Calculated properties

Crystal & Space group & System & Functional & Remark & Result \\
\hline
In-Ga-O in the amorphous phase (In:Ga at. ratio 3:1) & - & In atom (bonded to 6 O; 3.79 Å from the defect) at interstitial H (charge +1; as a hydroxyl; nearest metals In at 2.4 Å, Ga at 2.7 Å, In at 2.7 Å, In at 2.8 Å and In at 2.9 Å) & r²SCAN & not checked against measurements; a learned potential made the glass; without the cell's charged background, about 0.2 eV higher per unit of positive charge; with the core hole its sign may differ & initial-state In 1s binding-energy shift (relative to its element's mean in the defect-free film) 0.14 eV; initial-state In 1s binding-energy shift (relative to the same atom without the defect) 0.12 eV \\
+2 charge state of the peroxide created when holes self-trap in amorphous InGaZnO$_4$ with its density lowered to 4.75 g/cm³ & - & on atoms no more than a few Å from an O site at the VB top that originally had Zn–O bonds of 1.92 and 1.94 Å and one In–O bond of 2.12 Å & DD-PBE0 & a learned potential made the glass; not checked against measurements, and a related check on crystals missed; a single hole may be bound too weakly; one site in one model; includes a lasting rearrangement of the glass & transition level below conduction band (+2/+1) 2.07 eV; transition level above valence band (+2/+1) 2.03 eV \\
CuAl & C2/m & (310) surface, outer planes as cut: Cu/Al/Cu/Cu at depths of 0.0/0.3/0.6/0.8 Å, axes: 12.1 × 4.1 × 6.9 Å & rev-vdW-DF2 & not checked against measurements & surface energy (at mid-range chemical potentials) 1.66 J/m2; surface energy (Al-poor limit) 1.65 J/m2; surface energy (Al-rich limit) 1.68 J/m2 \\
reaction Al(acac)(CH3)* → Al(CH3)* + acac* on Mo(110) & - & acac: acetylacetonate & RPBE//rev-vdW-DF2 & this method puts whole depositions too far uphill & reaction energy (each species adsorbed separately) 0.10 eV \\
Ga-Zn-O in the amorphous phase (Ga:Zn at. ratio 2:1) & - & O atom (bonded to 2 Ga and 1 Zn; 2.59 Å from the defect) at interstitial H (charge -1; as H on metal; nearest metals Ga at 1.6 Å, Ga at 1.9 Å, Ga at 2.6 Å, Zn at 2.7 Å and Zn at 3.2 Å) & r²SCAN & not checked against measurements; a learned potential made the glass; usually not the lowest form at this charge; without the cell's charged background, about 0.2 eV higher per unit of positive charge; with the core hole its sign may differ & initial-state O 1s binding-energy shift (relative to its element's mean in the defect-free film) 0.10 eV; initial-state O 1s binding-energy shift (relative to the same atom without the defect) 0.02 eV \\
HfZrO4 & Pc & Al on Zr's site next to C on O's site, an ordered alloy, in its lowest form at each charge & HSE06 & not checked against measurements & lowest principal value of the elastic dipole (positive if it expands the crystal) (charge +3, Fermi level at the valence band top) 0.9 eV; middle principal value of the elastic dipole (positive if it expands the crystal) (charge +3, Fermi level at the valence band top) 6.0 eV; highest principal value of the elastic dipole (positive if it expands the crystal) (charge +3, Fermi level at the valence band top) 9.7 eV \\
gaseous HfF3Cl & - & name: chlorotrifluorohafnium & ωB97M-V without VV10//ωB97X-D3(BJ) & not checked against measurements & mean static electronic polarizability 7.26 Å³ \\
Y4RuCd & F-43m & r2SCAN structure & HSE06 + Boltzmann transport with a constant mean free path & the same calculation in r2SCAN missed its lab check & ordinary weak-field Hall coefficient at 295 K (negative if electron-like) -1.24 ×10⁻¹⁰ m³/C \\
WSi$_2$ & I4/mmm, #139 & aluminum interstitial & r²SCAN & not checked against measurements; may not be converged with the cell's size; it pushes an atom of Si off its site & solution energy (against bulk Al) 5.85 eV \\
MoO(OH)Cl$_2$ adsorbed on the Si-terminated Mo$_3$Si(110) surface & - & - & optB88-vdW//rev-vdW-DF2 & the same calculation in rev-vdW-DF2 missed its lab check & formation energy (against Mo(s), HCl(g), H2O(g) and H2(g)) -3.86 eV \\
wurtzite GaN alloyed with Mg and Nb at 4.17% and 2.08% of the cation sites, respectively & - & unstressed, disorder represented by a single Ga$_{45}$Mg$_2$NbN$_{48}$ quasirandom cell & HSE06 & not checked against measurements & electromechanical coupling kt² 1.9 % \\
thermal ALD of Ru on Ru(0001) from RuCl4, then Al(CH3)3 & - & doses: 10 Pa for 2 s then 100 Pa for 10 s, with 5 s purges & a mean-field microkinetic model on RPBE//rev-vdW-DF2 (worse than guessing on published processes) & this model missed its lab check; no growth of Ru, with solid C favoured; that may be false, as this functional puts deposition too far uphill & net Ru growth per cycle (100 °C) 0.00 atoms/nm²; net Ru growth per cycle (200 °C) 0.00 atoms/nm²; net Ru growth per cycle (300 °C) 0.00 atoms/nm²; net Ru growth per cycle (400 °C) 0.00 atoms/nm² \\
W (110), bare & - & inhibitor layer of trichloro(propyl)silane (bound by Si(nPr)Cl3 → SiC3H7* + 3 Cl*), inhibitor coverage 0.7 nm⁻² (molecules), 1.48 nm² cell & r2SCAN+rVV10 & - & work function 4.39 eV \\
chlorine-passivated Si(100)-2×1 surface with one chlorine atom on each dimer atom & - & etch step (*Si)2(*SiCl)Si• + XeF2(g) → (*Si)2(*SiCl)SiF + XeF(g) (the dangling bond taking F from XeF2), 1.18 nm² surface cell & r2SCAN+rVV10 & not checked against measurements & reaction energy (from the separated reactants to the separated products) -3.22 eV; reaction energy (from the separated reactants to the adsorbed products, before desorption) -3.40 eV; desorption energy of the gaseous product 0.18 eV \\
gas-phase reaction SiHCl$_3$ + H$_2$O$_2$ → SiHCl$_2$OOH + HCl & - & - & PBE0-D3(BJ)//ωB97X-D3(BJ) & the same calculation in ωB97M-V missed its lab check on activation energies & activation enthalpy at 298 K (from separated reactants, singlet path) 73.2 kJ/mol \\
SiHF$_3$/MoSi$_2$(110) (tetragonal phase, Mo/Si-terminated) & - & - & RPBE//rev-vdW-DF2 & the same calculation in rev-vdW-DF2 missed its lab check on binding energies & harmonic free energy of adsorption at 10 Pa (200 °C) 0.66 eV; harmonic free energy of adsorption at 10 Pa (300 °C) 0.90 eV; harmonic free energy of adsorption at 10 Pa (400 °C) 1.14 eV \\
wurtzite AlN with Zn on 16.7% of the cation sites and Ti on 16.7% of the cation sites & - & (0001) film at +2% biaxial strain, one quasi-random Al32Zn8Ti8N48 cell, single domain & r2SCAN+rVV10 & this method missed its lab check & piezoelectric constant d33,f of a clamped film (along its normal) 9.33 pm/V \\
the gas-phase dissociation Hf(NMe2)(OEt)⁻ → Hf(OEt) + NMe2⁻ & - & - & ωB97M-V//ωB97X-D3(BJ) & not checked against measurements; more diffuse functions might bind the anion more & dissociation energy at 0 K 3.37 eV \\
WF$_6$ on clean α-Al$_2$O$_3$(0001) & - & intact molecule, surface coverage 0.73 nm^-2 & rev-vdW-DF2//r2SCAN+rVV10 & not checked against measurements; partly dissociated, with a bond stretched by over 18%; at best metastable, as a reacted form is lower in r2SCAN+rVV10; a bond of the surface opens & adsorption energy (negative if bound) -1.85 eV \\
Cu & Fm-3m & C trapped at a vacancy, vacancies in equilibrium, under 1 bar each of CH4 and H2, if no compound forms & r²SCAN & not checked against measurements & log10 of the solubility in C atoms per host atom (100 °C) -54.9; log10 of the solubility in C atoms per host atom (400 °C) -27.6; log10 of the solubility in C atoms per host atom (800 °C) -14.7 \\
(0001)-oriented hexagonal La$_2$O$_3$ with a hydroxylated surface carrying 10.0 OH sites per nm² & - & C atom (in C9H17N2Zr; bonded to 3 H and N; one of 4 alike) of the adsorbed product of the step O-H* + ZrCp(NMe2)3 → O-Zr(C5H5)(NMe2)2* + HNMe2, adsorbate coverage of 0.83 per nm² & r2SCAN+rVV10 & one of several forms of this termination; the surface is metastable, as it has a lower form; the product may have lower forms & shortest bond length C-H 1.09 Å; longest bond length C-H 1.11 Å; bond length C-N 1.44 Å; height above the adsorbate-free surface's top heavy atom 1.8 Å \\
CH3CH2C adsorbed on Co/Si-terminated CoSi(100) & - & - & r2SCAN+rVV10//rev-vdW-DF2 & the same calculation in rev-vdW-DF2 missed its lab check; the slab's lower magnetic state isn't used & formation energy (against CH4(g) and H2(g)) 2.35 eV \\
LaF$_3$(0001) facet & - & reaction LaBr3* → La vacancy + LaBr3(g) at a top La atom (originally bonded to 9 F), 1.33 nm² surface cell & HSE06-D3(BJ)//r2SCAN+rVV10 & not checked against measurements & desorption energy of the etch product 6.82 eV \\
Ge-substituted Hf$_{0.5}$Zr$_{0.5}$O$_2$ with the tetragonal P42/nmc structure and an Ge cation fraction of 9.38% & - & unstressed, disorder represented by a single Zr$_{15}$Hf$_{14}$Ge$_3$O$_{64}$ quasirandom cell & PBEsol & the same calculation in r2SCAN+rVV10 missed its lab check & energy relative to the polar Pca21 phase -12.4 meV per formula unit \\
O vacancy near the (0001)-oriented 4H-SiC/Al$_2$O$_3$ interface & - & 1.8 Å from the C-face 4H-SiC (000$\bar{1}$) interface (interface 2) into the amorphous Al$_2$O$_3$, bonded to 3 Al & HSE06 & one site in one model; this method missed its lab check & effective correlation energy U (charge 0) 1.24 eV \\
Σ11 (554)/(-1-18)[1-10] asymmetric tilt grain boundary in bcc Ta & - & - & r2SCAN + Landauer transport & this method missed its lab check & specific resistance 0.792 fΩ m²; mean electron reflection probability (incident from the (554) grain) 57.5 %; mean electron reflection probability (incident from the (-1-18) grain) 58.5 %; Landauer conductance per area 0.7319 ×10¹⁵ S/m² \\
surface reaction N(CH$_3$)$_2$* + N$_2$H$_4$* ⟶ HN(CH$_3$)$_2$* + NH$_2$NH* on the Hf/N-terminated HfN(100) slab & - & - & optB88-vdW//rev-vdW-DF2 & not checked against measurements; the program warned about an electronic state & reaction energy (each species adsorbed separately) -0.29 eV \\
amorphous Al2O3 on amorphous Si3N4 & - & Si atom (bonded to 3 N at 1.67 to 1.73 Å and 1 O at 1.77 Å; at the interface) in a stack & r2SCAN ΔSCF on HSE06 geometries & atoms' shifts narrowly missed their lab check; one small model of the interface; the frozen core made Si's shifts 12% too large in test molecules & core-level Si 2p binding-energy shift (relative to the mean line inside the amorphous Si3N4) 0.97 eV \\
(0001) surface of β-Si$_3$N$_4$ covered with NH$_2$ (6.0 nm⁻²) and NH (6.0 nm⁻²) & - & reaction N-H* + SiH3(NMe2) → N-SiH3* + HNMe2 (first ligand exchange), 1.50 nm² supercell & transition-state theory on r2SCAN+rVV10 & this method missed its lab check on barriers & log10 of the rate constant of crossing the barrier in s⁻¹ (from the adsorbed state, 300 °C) 2.6; log10 of the rate constant of crossing the barrier in s⁻¹ (from the adsorbed state, 400 °C) 3.9 \\
gas-phase adduct of TiBr$_4$ with N$_2$H$_4$ preceding protonolysis to Ti(NH$_2$NH)Br$_3$ and HBr & - & singlet spin state & ωB97X-D3(BJ) & - & Ti-Br distance (bond that the reaction breaks) 2.46 Å; Ti-Br Mayer bond order (bond that the reaction breaks) 0.97; H-N distance (bond that the reaction breaks) 1.01 Å; H-N Mayer bond order (bond that the reaction breaks) 0.93; Ti-N distance (bond that the reaction forms) 2.17 Å; Ti-N Mayer bond order (bond that the reaction forms) 0.89 \\
interstitial F in a stack of monoclinic HfO$_2$(010) between TiN(001) electrodes with 3.7 extra O per nm² & - & monoclinic HfO$_2$ side of interface 1, 10.7 Å from the outer electrode plane, sheet density 9.4×10¹³ cm⁻² & r²SCAN & one site in one model & charge state at the electrode's Fermi level -1 e; number of Bader electrons that the electrode gains from the defect -0.44; Bader charge of the F atom -0.81 e; length of the F atom's shortest bond, to Hf 2.18 Å \\
gas-phase reaction Al(N(CH3)2)2(hfac) → Al(CH3NCH2)(hfac) + HN(CH3)2 & - & hfac: hexafluoroacetylacetonate & PBE0-D3(BJ) & the same calculation in ωB97M-V missed its lab check on main-group barriers; the saddle lies below the separated products & activation enthalpy at 298 K (one step) 215.3 kJ/mol; activation entropy at 298 K and 1 bar (one step) -7 J/(mol K) \\